DFT results

| formula | case | functional | remark | result |
|---|---|---|---|---|
| hydroxylated (101) face of α-cristobalite (SiO$_2$) bearing 4.9 Q³ silanols per nm² | etch step (*O)3Si(OH) + HCOOH(g) → (*O)2Si(OCHO)(OH) + *OH (HCOOH breaking the Si-O back bond), supercell cross-section 1.63 nm² | RPBE//r²SCAN+rVV10 | r2SCAN+rVV10 missed its lab check on barriers | forward barrier from the adsorbed state 1.90 eV; E(TS) − E(separated reactants) 1.53 eV; reverse barrier -0.05 eV; overall reaction barrier, taken as the greatest climb from any state to one after it 1.95 eV |
| clean m-HfO$_2$(001) | etch step CF4(g) → CF3 (on 1 Hf and 1 O) + F (on 2 Hf) (CF4 breaking its C-F bond), 1.06 nm^2 surface supercell | r²SCAN+rVV10 | not checked against measurements; the surface is metastable, as it has a lower form | activation energy E$_a$, referenced to the adsorbed state 1.48 eV; energy of the transition state relative to the isolated reactants 1.09 eV; reverse barrier 4.14 eV; overall activation barrier (maximum energy increase from any state to a subsequent one) 1.48 eV |
| hydrogen-passivated Si$_{0.5}$Ge$_{0.5}$(100)-(2×1) surface with a single H on every dimer atom | reaction Ge-H* + Si2H6 → Ge-SiH3* + SiH4, simulation cell cross-section 1.22 nm² | r²SCAN+rVV10 | this method missed its lab check on barriers; one random arrangement of the alloy | activation energy E$_a$ referenced to the adsorbed state 2.10 eV; apparent barrier (transition state vs. separated reactants) 1.74 eV |
| hexagonal La$_2$O$_3$(0001) hydroxylated to 10.0 OH/nm² | reaction O-H* + SiMe3(NMe2) → O-SiMe3* + HNMe2 (first ligand exchange), periodic surface cell, 1.20 nm² | HSE06-D3(BJ)//r²SCAN+rVV10 | r2SCAN+rVV10 missed its lab check on barriers; a higher saddle may lie on the way | E$_a$ (relative to the adsorbed state) 1.02 eV; apparent activation energy (TS relative to the separated reactants) 0.05 eV; energy barrier of the reverse surface reaction, from adsorbed products 2.09 eV; overall reaction barrier, maximum energy rise from any state to a subsequent state, including product desorption 1.02 eV |